Computed values

Compound	Space group	System	Functional	me* [m_0]
InAlSb2	P3m1	-0.5% biaxial strain in the (0001) plane	LDA	0.03
CaSrHf2O6	Amm2	-	revPBE	0.74
In2GaAlO6	P-6m2	+2% biaxial strain in the (11-20) plane, other dimensions held	LDA	0.22
Rb3Cl2Br	P-6m2	-	PBE	0.42